First-principles data

1. KBa4P3O in No. 140: PBE E_form -1.3 eV/atom
2. BaSnF4 in No. 129: rev-vdW-DF2 E_form -3.2 eV/atom
3. SrTiO3 in No. 99: PBE (remark: doubtful: it includes the strain energy of another functional's geometry) E_form -3.1 eV/atom; vs experimental value: SrTiO3 (cubic, Pm-3m): formation enthalpy = -1670.7 kJ/mol (298 K)
4. GdFe4Ga8 in No. 139: PBE+U E_form -0.3 eV/atom
5. Zr6BSn2 in P-62m: LAK (remark: doubtful: it includes the strain energy of another functional's geometry) E_form -0.5 eV/atom
6. BaSrSb in Imm2: PBE E_form -0.8 eV/atom
7. L12 AuCu3: LDA+SOC E_form -0.1 eV/atom; vs experimental value: formation enthalpy = -26.8 kJ/mol (L12)
8. GeSi2C2Sn in No. 156: PBEsol E_form 0.4 eV/atom
9. AuGaTe2 in No. 129: PBE+D3(BJ) E_form -0.2 eV/atom
10. Y2GaInN4 in No. 8: LDA (remark: doubtful: it includes the strain energy of another functional's geometry) E_form -1.1 eV/atom
11. Bi4PO4I in No. 12: PBEsol E_form -0.9 eV/atom
12. Al5P3As2 in No. 119: r²SCAN E_form -0.7 eV/atom